[r2SCAN+U shifted to the HSE06 gap] LiSrUBr6 [P-31c]: refractive index at 589 nm (across c) = 1.87, refractive index at 589 nm (along c) = 1.85